Simulation summary

Within r²SCAN+D3(BJ), Se3TeTi6 (space group Amm2, No. 38) is found to have a mean Se–neighbor distance (5 nearest neighbors) of 2.595 angstrom.